DFT results

Within ωB97M-V//ωB97X-D3(BJ), the gas-phase dissociative ionization e⁻ + RhMe(CO) → Rh(CO) + CH3⁺ + 2 e⁻ (remark: not checked against measurements; unsure, as CCSD(T) disagrees) is found to have a thermochemical threshold energy at 0 K of 11.86 eV.